First-principles data

SrZrO3/BaZrO3 on LaInO3(001) | a dielectric-dependent hybrid + SOC | hole barrier from the first layer into the second: -0.137 eV | calculated first layer's gap: 5.917 eV | calculated second layer's gap: 5.265 eV
crystalline V3TiN4/amorphous ZrO2 gate stack, with 7 interfacial O atoms per nm² | r²SCAN (remark: a learned potential made the glass; this method failed its lab check) | effective work function: 4.058 eV
CdI2/Cu2WS4 vdW heterojunction | r2SCAN+rVV10 | binding energy: 10.27 meV/Å² | spacing: 3.508 Å | interface dipole: -0.052 eV
CoSi2(111) [Fm-3m] deposited on V3Si(111) [Pm-3n] | r2SCAN+rVV10 | work of separation: 4.94 J/m² | shortest distance across: 2.38 Å | contact potential: 1.27 eV
TaTe2(20-1) [C2/m] deposited on LaInO3(110) [Pnma] | r2SCAN+rVV10 | shortest distance across: 2.08 Å | interface dipole: 0.62 eV
TiSi(001) [Pnma]/Cu2CdGeS4(010) [Pmn2_1] interface | r2SCAN+rVV10 with HSE06 band edges (remark: this method failed a lab check: a barrier's change between two metals on one substrate) | electron barrier: 0.94 eV | hole barrier: 0.75 eV
Cr/Ge(110) | r²SCAN | interface energy: 1.45 J/m²
Pd(111) [Fm-3m]/InF3(0001) [R-3c] interface | r2SCAN+rVV10 with HSE06 band edges (remark: this method failed a lab check: a barrier's change between two metals on one substrate) | electron barrier: 1.75 eV | hole barrier: 4.69 eV
PtSi(100) [Pnma] deposited on LaSe(100) [Fm-3m] | r2SCAN+rVV10 | work of separation: 2.12 J/m² | shortest distance across: 2.81 Å | contact potential: 2.87 eV
Al3Y on amorphous HfO2 | r²SCAN (remark: a learned potential made the glass) | work function of the parted electrode: 3.204 eV | unrelaxed work of separation: 2.110 J/m²
Ti/AlGaSb2(110) | r2SCAN with HSE06 band edges (remark: this method failed a lab check: a barrier's change between two contacts on one III–V crystal; this method failed a lab check: a barrier's change between two nitrides or other such compounds on Si or Ge) | electron barrier: 0.37 eV | hole barrier: 0.48 eV
R3m MoS2(0001) on Pca21 CoAsS(120) | r2SCAN+rVV10 | work of separation: 0.31 J/m² | shortest distance across: 2.63 Å | interface dipole: 0.07 eV
SnO2(100) [P4_2/mnm] deposited on FeSi(100) [P2_13] | r2SCAN+rVV10 | work of separation: 1.80 J/m² | shortest distance across: 1.68 Å | interface dipole: 1.78 eV
film of TeO3(01-12) [R-3c] on Ca2Sn(100) [Pnma] | r2SCAN+rVV10 with HSE06 band edges | valence offset (film less substrate): -3.51 eV | conduction offset (film less substrate): -0.74 eV
Rh2Si on CdTe(001) | r²SCAN | interface energy: 1.16 J/m²
Hf2Pd/InAlAs2(110) | r2SCAN with HSE06 band edges (remark: this method failed its lab check) | electron barrier: 0.34 eV | hole barrier: 1.02 eV
film of CuAlTe2(110) [I-42d] on InP(110) [F-43m] | HSE (remark: this method missed its lab check) | conduction offset (film less substrate): 1.24 eV
film of ScNiSb(110) [F-43m] on ScAl3C3(0001) [P6_3/mmc] | r2SCAN+rVV10 with HSE06 band edges | valence offset (film less substrate): 0.45 eV | conduction offset (film less substrate): 0.08 eV
Pnma BiCuS2(100) on Fm-3m SrF2(111) | r2SCAN+rVV10 with HSE06 band edges | valence offset (film less substrate): 4.97 eV | conduction offset (film less substrate): -2.89 eV
crystalline Ru3Ti on amorphous Al2O3 with 7 O/nm² between them | r2SCAN with HSE06 band edges (remark: a learned potential made the glass; doubtful) | hole barrier: 3.39 eV
B-on-Ge or B-on-Si substitutional defect at the interface of SiO2 on (001) Si0.5Ge0.5, 1.62 x 10^14 cm^-2 | HSE (remark: includes band bending; an idealized interface; this method failed its lab check) | potential step from the dopant (rise of SiO2's bands against Si0.5Ge0.5's): 0.54 eV
R-3c NdAlO3(10-14) on Pm-3m KHgF3(110) | r2SCAN+rVV10 | work of separation: 1.88 J/m² | shortest distance across: 1.81 Å | interface dipole: 1.30 eV
interface between Co(0001) and Sr-terminated SrHfO3(010) | r2SCAN+rVV10 with HSE06 band edges | electron barrier: 2.18 eV
Ac(111) [Fm-3m]/YF3(101) [Pnma] interface | r2SCAN+rVV10 with HSE06 band edges (remark: this method failed a lab check: a barrier's change between two metals on one substrate) | electron barrier: 2.15 eV | hole barrier: 8.16 eV